Computed values

SrMgZnF6 [P-31c], self-trapped hole polaron | r2SCAN | trapping energy 1.64 eV | height of the level above the top of the valence band 3.51 eV | lattice deformation energy 1.87 eV | hopping energy barrier E_hop 0.64 eV
Ge7Si9 [Pm], substitutional nitrogen on the germanium site (N_Ge), 1b site (0.38, 0.5, 1.0), under growth conditions most favorable to the defect | r2SCAN with HSE06 band edges | formation energy in the 0 charge state with the Fermi level at the valence band maximum 3.67 eV | formation energy in the -1 charge state with the Fermi level at the valence band maximum 4.23 eV | formation energy in the -2 charge state with the Fermi level at the valence band maximum 5.75 eV
CdAlAsSe [R3m], vacancy on the arsenic sublattice (V_As) | HSE06 (remark: further charges may be stable) | (3+/+) level relative to the valence band maximum 0.53 eV | (3+/+) level's depth below the conduction band minimum 1.48 eV | (+/0) level relative to the valence band maximum 1.25 eV | donor ionization energy (+/0) 0.76 eV | acceptor ionization energy (0/−) 1.50 eV | (0/−) level's depth below the conduction band minimum 0.51 eV
La2PtCuSn4 [Amm2], (1 1 3) surface, top layer Cu, then Sn | r2SCAN | electron work function 3.82 eV